First-principles data

| crystal | symmetry | case | method | remark | result |
|---|---|---|---|---|---|
| 3C-carborundum | - | Br incorporated on the C sublattice (Br(C)), dopant-favourable growth limit, (Δμ_Br, Δμ_C) = (-1.15, -0.59) eV with respect to the elements | r2SCAN with HSE06 band edges | not converged with the cell's size; not checked against measurements | formation energy at the VBM for charge state +2 3.55 eV; formation energy at the VBM for charge state +1 5.33 eV |
| CoCp(CO)2 adsorbed on dried amorphous SiO2, with strained, exposed Si and 1.4 free OH per nm² | - | coverage 0.69 per nm², intact | ωB97M-V//r2SCAN+rVV10 | the same calculation in r2SCAN+rVV10 missed its lab check; one small patch, and a learned potential made the glass; the surface is metastable, as it has a lower form; at best metastable, as a reacted form is lower in r2SCAN+rVV10 | ΔE_ads (negative means binding) -0.86 eV |
| wurtzite Zn0.67Mg0.33O with Sc on 4.17% of the cation sites and compensating vacancies on 2.08% of the cation sites | - | stress-free, one quasi-random Zn29Mg16Sc2O48 cell | r2SCAN+rVV10 | - | average Born effective charge of O perpendicular to the c axis -1.98 e; average Born effective charge of O, ∥ c -2.05 e |
| V2B3 | Cmcm | relaxed using the r2SCAN functional, c the shortest axis and b the longest | LAK | - | areal ballistic conductance for transport normal to the (111) plane 0.768 ×10¹⁵ S/m² |
| substitutional Sn on an Ga site with added H near the amorphous Al2O3/amorphous InGaZnO4 interface | - | 0.6 Å into the a-InGaZnO4 from interface 1 | TASK | one site in one model; the glass itself may hold the carrier; includes a wider rearrangement of the stack; the same calculation in HSE06 missed its lab check | thermodynamic charge-state transition energy (+2/0) measured from the valence band top of amorphous InGaZnO4 1.83 eV |
| amorphous SiBCN containing 8 atomic percent hydrogen (modeled as Si28B24N54C8H10) | - | reaction B-N + HF → B-F + H-N of one molecule with one B-N bond, search over bonds of this kind, lowest result | r2SCAN on r2SCAN+rVV10 geometries | barely checked against measurements; the glass is a bond-switching model; this glass's gap and easiest reactions may be those of defects; probably about 0.2 eV too low, to judge by coupled cluster on molecules; the molecule may have easier ways to react; the attacked bond doesn't fully break | E(TS) − E(free molecule) − E(empty glass) -0.44 eV |
| the gas-phase dissociation Ir(CO)3(NO)⁺ → Ir(CO)2(NO) + CO⁺ | - | - | ωB97M-V//ωB97X-D3(BJ) | not checked against measurements; far from the other functionals | D(0 K) 7.65 eV |
| gas-phase reaction Zr(OMe)4 + HF → ZrF(OMe)3 + MeOH | - | - | PBE0-D3(BJ) | - | imaginary frequency of the transition state (absolute value) 181 cm⁻¹; TS F-H bond distance (cleaving bond) 1.071 Å; TS Zr-O bond distance (cleaving bond) 2.092 Å; RTS(O-H) for bond formation 1.282 Å; RTS(Zr-F) for bond formation 2.357 Å |
| amorphous InGaZnO4 | - | O atom (bonded to 3 In and 1 Zn; 3.95 Å from the defect) at interstitial H (charge -1; as a hydroxyl; nearest metals Ga at 2.5 Å, In at 2.7 Å, In at 2.9 Å, In at 2.9 Å and Zn at 3.0 Å) | r²SCAN | such values missed their lab check; a learned potential made the glass; it may ionize in a larger cell; metals trap two of the electrons, and in HSE06 such forms are almost never as stable as charge +1; includes a lasting rearrangement of the glass | ¹⁷O quadrupole coupling C_Q (eQV_zz/h) 2.51 MHz; EFG tensor asymmetry 0.51 |
| AlClI2 adsorbed on Al/Sc-terminated Al3Sc(111) | - | - | optB88-vdW//rev-vdW-DF2 | the same calculation in rev-vdW-DF2 missed its lab check | binding energy to the surface (negative if bound) -2.35 eV; formation energy relative to Al(s), HCl(g), HI(g) and H2(g) -5.40 eV |
| a 4-atom Rh cluster on bare AlN(10-10) | - | unreacted with the surface | rev-vdW-DF2 | the same calculation in r2SCAN+rVV10 missed its lab check; a larger cell may hold a lower, longer shape | energy of the heaped or upright form less the flat-lying form 0.50 eV |
| bond scission of adsorbed CH2CH that gives C2H2* and H* on ruthenium (10-11) | - | - | harmonic transition-state theory on rev-vdW-DF2 | this method missed its lab check on barriers | base-10 logarithm of the forward reaction rate constant in s⁻¹ at 200 °C 13.0; base-10 logarithm of the forward reaction rate constant in s⁻¹ at 300 °C 13.1; base-10 logarithm of the forward reaction rate constant in s⁻¹ at 400 °C 13.1; log10 of the reverse reaction rate per site in s⁻¹ at unit coverages and 300 °C 6.3 |
| amorphous phase of In-Ga-Zn-O with 1:1:2 cation stoichiometry | - | O atom (neighbours Zn at 1.83 Å (which has 3 O), Ga at 1.85 Å (4 O), Zn at 1.95 Å (5 O); 3.48 Å from the defect) at an O vacancy (charge +2; the missing O was bonded to 1 Ga and 2 Zn; nearest metals Zn at 2.4 Å, Zn at 2.5 Å, Ga at 3.0 Å, Zn at 3.6 Å and Zn at 3.6 Å), broadened by 1 eV, energy scale aligned to the experimental peak of ZnO | r2SCAN with a full core hole | such values missed their lab check; a learned potential made the glass | onset energy of the oxygen K-edge NEXAFS spectrum at the 0.25 Mb level 531.95 eV; O K-edge XAS intensity-weighted average energy (IWAE, 528–548 eV) 538.89 eV; O K-edge XAS peak position (1st of 3 peaks) 534.5 eV; energy of the 2nd of 3 peaks in the O K-edge XANES 535.9 eV; O K-edge XAS peak energy E_peak (3rd of 3) 545.1 eV |
| dizirconium silicide | I4/mcm | no grain boundaries, completely diffuse surface scattering, orientation average | r2SCAN + spin-orbit coupling + a Boltzmann size-effect model | not checked against measurements; its bulk resistivity comes from a calculation that missed its lab check | resistivity at 295 K for a film thickness of 5 nm 48.3 μΩ-cm; resistivity at 295 K for a film thickness of 10 nm 36.9 μΩ-cm; resistivity at 295 K for a film thickness of 20 nm 30.7 μΩ-cm; resistivity at 295 K for a film thickness of 50 nm 27.1 μΩ-cm |
| bare TiN(100) | - | MoCl5 adsorbed on a full inhibitor layer of hexafluoroacetylacetone (enol) (bound by Hhfac → C5HO2F6* + ½ H2; 2.8 per nm²), less one molecule per cell,, 1.78 nm² cell | r2SCAN+rVV10 | - | d_min(Cl_molecule–Ti_surface) 2.36 Å; height of the precursor Mo atom above the topmost heavy atom of the undisturbed layer -3.1 Å; net charge of the adsorbed molecule by Bader charge analysis -1.21 e |
| Ca2Zn3Sn6 | Cmcm | relaxed using the r2SCAN functional, c the shortest axis and b the longest | GGA-PBEsol | - | average carrier speed at the Fermi level 7.14 ×10⁵ m/s |